Relaxed structures from a DFT study of interstitial N in InAl3P4 (P-43m)

They can include metastable forms and reference structures, such as a clean host or a free molecule. Learned potentials proposed many of the starting structures, and made any amorphous part.

A periodic cell (Al18In6NP24, charge +1), relaxed in DD-RSH-CAM with forces of up to 0.28 eV/Å left:
49
Lattice="-5.5794 -5.5794 5.5794 -5.5794 5.5794 5.5794 -5.5794 0 -11.1589" pbc="T T T"
P -7.009 -1.432 -9.704
P -7.004 1.468 -7.101
Al -8.385 2.722 -5.659
Al -8.324 -2.634 -5.627
In -5.509 0.109 -5.607
In -10.988 -5.519 -5.401
P -6.997 -1.323 -4.164
P -9.717 1.472 -4.142
P -9.51 -3.82 -3.932
N -8.366 -4.46 -2.79
Al -5.537 -2.623 -2.829
Al -8.371 0.054 -2.79
Al -11.242 2.71 -2.808
Al -5.503 2.713 -2.772
Al -11.208 -2.626 -2.749
Al -2.684 0.039 -2.727
P -7.228 -3.817 -1.642
P -12.734 1.46 -1.472
P -15.284 -1.413 -1.434
P -4.09 -1.373 -1.439
P -9.743 -1.328 -1.417
P -7.025 1.472 -1.437
P -9.827 3.922 -1.339
In -5.56 0.045 0.036
In -11.227 0.112 0.02
Al -8.418 -2.635 0.052
Al -8.357 2.722 0.08
P -12.491 -1.653 1.333
P -7.036 4.169 1.428
P -9.592 -4.12 1.475
P -7.026 -1.397 1.495
P -9.743 1.471 1.523
P -4.112 1.515 1.478
Al -5.58 -2.769 2.789
Al -13.954 -0.675 2.783
Al -8.386 0.025 2.824
Al -2.778 0.024 2.753
Al -5.584 2.85 2.789
P -9.73 -1.432 4.125
P -4.134 -1.4 4.084
P -7.053 1.513 4.103
P -6.925 -4.095 4.242
In -11.33 0.066 5.397
In -5.599 0.045 5.54
Al -8.372 -2.749 5.594
Al -8.369 2.834 5.565
P -9.812 1.485 6.917
P -7.07 -1.372 7.015
Al -8.476 0.039 8.306

A periodic cell (Al18In6NP24, net moment 1 μB), relaxed in DD-RSH-CAM with forces of up to 0.55 eV/Å left:
49
Lattice="-5.5794 -5.5794 5.5794 -5.5794 5.5794 5.5794 -5.5794 0 -11.1589" pbc="T T T"
P -7.122 1.334 -7.055
Al -8.375 2.799 -5.676
Al -8.49 -2.767 -5.63
In -5.639 -0.074 -5.582
P -9.71 -4.209 -4.193
P -9.737 1.534 -4.221
P -7.117 -1.503 -4.126
P -4.167 1.347 -4.104
P -12.508 -1.534 -4.005
Al -8.243 0.217 -2.963
Al -5.619 -2.773 -2.762
Al -2.814 -0.049 -2.772
Al -11.188 2.814 -2.828
Al -11.065 -3.029 -2.658
P -12.714 1.543 -1.509
P -6.992 1.557 -1.485
P -9.719 4.12 -1.494
N -9.843 -2.459 -1.393
P -4.165 -1.466 -1.435
P -9.669 -0.808 -1.432
Al -8.568 -3.034 -0.173
In -5.66 -0.018 -0.021
Al -8.389 2.816 -0.02
In -11.327 0.239 0.114
P -7.214 -1.535 1.281
P -12.583 -1.509 1.394
P -4.162 1.427 1.421
P -9.703 1.537 1.505
P -7.049 4.108 1.453
Al -5.7 -2.81 2.683
Al -13.934 -0.063 2.714
Al -2.873 -0.062 2.743
Al -8.377 -0.026 2.735
Al -11.081 -2.765 2.773
Al -5.598 2.753 2.765
P -4.253 -1.483 4.049
P -7.073 -4.139 4.101
P -9.634 -1.468 4.133
P -12.602 1.359 4.069
P -7.056 1.421 4.099
Al -8.408 2.747 5.549
In -5.614 5.533 5.516
Al -8.321 -2.805 5.629
In -11.15 -0.051 5.563
In -5.621 -0.034 5.589
P -9.728 1.434 7.017
P -7.083 4.101 6.987
Al -8.365 -0.02 8.332
P -9.716 -1.465 9.631

A periodic cell (Al18In6NP24, charge -1), relaxed in DD-RSH-CAM with forces of up to 0.37 eV/Å left:
49
Lattice="-5.5794 -5.5794 5.5794 -5.5794 5.5794 5.5794 -5.5794 0 -11.1589" pbc="T T T"
P -7.163 1.324 -7.075
Al -8.368 2.808 -5.673
Al -8.431 -2.793 -5.6
In -5.628 -0.023 -5.596
P -9.726 -4.224 -4.226
P -9.734 1.538 -4.229
P -7.095 -1.467 -4.133
P -12.547 -1.523 -4.05
Al -8.323 0.177 -2.913
Al -5.62 -2.765 -2.774
Al -2.84 -0.021 -2.782
Al -11.181 2.809 -2.826
Al -11.14 -3.039 -2.732
P -7.046 -4.166 -1.503
N -9.939 -2.574 -1.482
P -12.675 1.514 -1.503
P -7.015 1.549 -1.485
P -9.716 4.135 -1.496
P -4.177 -1.449 -1.433
P -9.428 -0.954 -1.252
Al -8.61 -2.897 -0.217
In -5.712 -0.042 -0.003
In -11.205 0.175 0.033
Al -8.395 2.815 -0.017
P -7.133 -1.586 1.391
P -12.576 -1.473 1.379
P -4.178 1.417 1.406
P -9.738 -4.175 1.458
P -9.694 1.535 1.515
P -7.062 4.127 1.455
Al -2.901 -0.074 2.744
Al -13.933 -0.03 2.711
Al -8.346 -0.035 2.731
Al -5.607 2.752 2.749
Al -11.113 -2.762 2.768
Al -5.65 -2.807 2.763
P -7.081 -4.147 4.113
P -4.207 -1.504 4.107
P -9.663 -1.445 4.123
P -7.063 1.439 4.107
In -5.615 5.51 5.497
Al -8.358 -2.799 5.606
In -11.178 -0.015 5.554
In -5.615 -0.024 5.58
Al -8.417 2.764 5.556
P -9.732 1.438 7.025
P -7.083 4.103 6.996
Al -8.363 -0.012 8.328
P -9.715 -1.477 9.608

A periodic cell (Al18In6NP24, charge -3), relaxed in DD-RSH-CAM with forces of up to 0.16 eV/Å left:
49
Lattice="-5.5794 -5.5794 5.5794 -5.5794 5.5794 5.5794 -5.5794 0 -11.1589" pbc="T T T"
P -7.09 1.424 -7.075
P -9.609 -1.585 -6.984
In -5.531 -0.024 -5.684
In -11.1 -0.097 -5.62
Al -8.394 2.716 -5.595
Al -8.067 -3.116 -5.258
P -9.938 -4.103 -4.126
P -7.059 -1.253 -4.135
P -9.753 1.44 -4.139
Al -11.244 -2.753 -2.769
Al -2.851 -0.065 -2.78
Al -8.423 0.028 -2.759
Al -5.605 2.715 -2.807
Al -11.143 2.833 -2.819
P -4.206 -1.585 -1.575
P -12.609 1.447 -1.634
P -9.606 4.182 -1.589
P -9.773 -1.426 -1.422
P -7.039 1.44 -1.426
P -7.088 -4.099 -1.266
In -5.557 -0.095 -0.069
Al -8.381 2.828 -0.051
In -0.076 -0.009 -0.044
Al -8.429 -2.745 0.054
In -11.293 0.112 0.11
P -12.625 -1.633 1.426
P -1.502 -1.469 1.415
N -12.6 1.382 1.404
P -9.553 1.448 1.431
P -4.154 1.417 1.425
P -9.719 -4.158 1.454
P -7.024 -1.457 1.486
P -7.038 4.102 1.469
Al -13.678 0.308 2.471
Al -11.522 2.461 2.451
Al -5.552 -2.771 2.811
Al -2.853 -0.065 2.79
Al -8.326 0.017 2.79
Al -5.59 2.76 2.784
P -7.084 -4.13 4.06
P -9.729 -1.459 4.088
P -4.128 4.119 4.104
P -7.007 1.432 4.166
Al -8.408 -2.816 5.543
Al -8.417 2.807 5.524
In -11.175 -0.013 5.601
P -7.094 -1.463 6.983
P -9.723 1.462 7.012
Al -8.385 0.011 8.305

A periodic cell (Al18In6NP24, charge -2, net moment 1 μB), relaxed in DD-RSH-CAM with forces of up to 0.26 eV/Å left:
49
Lattice="-5.5794 -5.5794 5.5794 -5.5794 5.5794 5.5794 -5.5794 0 -11.1589" pbc="T T T"
P -7.088 1.426 -7.064
P -9.61 -1.586 -6.978
In -5.534 -0.022 -5.676
In -11.104 -0.086 -5.624
Al -8.396 2.741 -5.604
Al -8.111 -3.066 -5.331
P -9.908 -4.103 -4.125
P -7.063 -1.278 -4.13
P -9.747 1.457 -4.145
Al -11.247 -2.764 -2.775
Al -2.853 -0.065 -2.779
Al -8.415 0.046 -2.774
Al -5.601 2.741 -2.804
Al -11.142 2.833 -2.814
P -4.214 -1.587 -1.574
P -12.6 1.431 -1.596
P -9.614 4.185 -1.586
P -9.735 -1.456 -1.455
P -7.043 1.454 -1.437
P -7.084 -4.104 -1.278
In -5.562 -0.084 -0.072
Al -8.397 2.827 -0.057
In -11.216 0.04 0.023
In -0.07 -0.02 -0.037
Al -8.418 -2.757 0.067
P -12.616 -1.569 1.414
N -12.63 1.446 1.44
P -9.604 1.433 1.419
P -4.151 1.411 1.427
P -9.727 -4.156 1.46
P -7.022 -1.454 1.484
P -7.057 4.09 1.467
Al -13.709 0.275 2.514
Al -11.456 2.515 2.511
Al -5.556 -2.78 2.816
Al -2.849 -0.064 2.795
Al -8.343 0.002 2.791
Al -5.596 2.751 2.776
P -7.081 -4.14 4.071
P -9.728 -1.462 4.099
P -4.138 4.115 4.098
P -7.019 1.428 4.151
Al -8.421 2.795 5.524
Al -8.402 -2.822 5.551
In -11.177 -0.027 5.608
P -7.084 -1.462 6.986
P -9.722 1.456 7.019
P -7.086 4.099 7.003
Al -8.389 -0.003 8.313

A periodic cell (Al18In6NP24, charge +2, atomic moments summing to 0.6 μB), relaxed in r2SCAN with forces of up to 0.19 eV/Å left:
49
Lattice="-5.5794 -5.5794 5.5794 -5.5794 5.5794 5.5794 -5.5794 0 -11.1589" pbc="T T T"
P -7.018 -1.406 -9.68
P -7.103 1.477 -6.986
Al -8.443 -2.818 -5.584
In -11.153 -0.072 -5.575
In -5.73 -0.076 -5.566
Al -8.418 2.817 -5.501
P -9.775 -4.112 -4.116
P -7.133 -1.511 -4.057
P -9.759 1.432 -4.113
P -4.327 1.379 -4.059
Al -5.372 -2.555 -2.896
Al -2.719 0.094 -2.869
Al -11.261 -2.81 -2.815
Al -8.449 -0.01 -2.764
Al -11.198 2.771 -2.78
Al -5.725 2.792 -2.797
Al -13.869 -0.064 -2.725
P -9.883 -1.419 -1.485
P -3.932 -1.363 -1.5
P -7.101 1.427 -1.434
P -12.637 1.458 -1.412
P -9.796 4.109 -1.416
N -7.921 -4.207 -1.321
P -6.414 -3.64 -0.971
Al -8.856 -3.022 -0.159
In -5.56 -0.042 -0.117
Al -8.374 2.829 -0.039
In -11.27 -0.021 0.066
P -6.772 -2.181 0.709
P -4.158 1.41 1.412
P -9.727 1.486 1.396
P -7.016 4.151 1.396
P -12.744 -1.341 1.604
Al -5.496 -2.926 2.673
Al -5.553 2.807 2.737
Al -2.814 0.012 2.805
Al -14.115 0.129 2.965
Al -8.652 0.337 3.071
P -9.649 -1.538 3.999
P -6.992 -4.095 4.068
P -4.173 -1.482 4.056
P -6.959 1.476 4.129
P -4.125 4.103 4.126
Al -8.353 -2.845 5.548
Al -8.268 2.839 5.586
In -5.578 5.572 5.556
In -10.864 -0.169 5.714
P -7.084 -1.489 6.998
P -9.487 1.408 7.049

A periodic cell (Al18In6NP24, atomic moments summing to 0.5 μB), relaxed in r2SCAN with forces of up to 0.22 eV/Å left:
49
Lattice="-5.5794 -5.5794 5.5794 -5.5794 5.5794 5.5794 -5.5794 0 -11.1589" pbc="T T T"
P -7.048 1.409 -7.091
In -5.546 0.001 -5.657
Al -8.402 -2.777 -5.647
In -11.175 -0.032 -5.56
Al -8.379 2.726 -5.635
P -9.755 -4.126 -4.238
P -7.054 -1.428 -4.239
P -9.707 1.438 -4.137
P -4.22 1.424 -4.046
Al -11.178 -2.838 -2.837
Al -8.363 -0.026 -2.834
Al -11.113 2.832 -2.809
Al -5.655 2.784 -2.766
Al -2.906 -0.088 -2.745
Al -13.909 -0.011 -2.745
P -9.579 4.236 -1.561
P -4.297 -1.626 -1.497
P -9.685 -1.52 -1.517
P -7.083 1.431 -1.466
P -12.566 1.474 -1.457
P -7.008 -4.091 -0.811
In -11.122 -0.049 -0.062
Al -8.37 2.819 -0.057
In -5.64 -0.068 -0.024
Al -8.534 -2.67 0.207
P -12.602 -1.525 1.342
P -9.671 1.438 1.353
P -4.175 1.415 1.432
P -7.101 4.038 1.548
P -7.085 -1.405 1.562
Al -13.809 0.105 2.539
Al -11.317 2.609 2.554
Al -2.82 -0.026 2.747
Al -5.648 -2.828 2.824
Al -8.416 0.06 2.837
Al -5.606 2.726 2.822
N -12.546 1.33 3.119
P -7.122 -4.183 4.124
P -4.175 -1.455 4.088
P -9.764 -1.438 4.131
P -4.131 4.091 4.11
P -7.063 1.445 4.187
In -5.627 5.535 5.532
Al -8.425 -2.812 5.57
Al -8.438 2.763 5.59
In -11.064 -0.151 5.842
P -7.067 -1.486 7.028
P -7.064 4.1 7.012
P -9.674 1.45 7.149
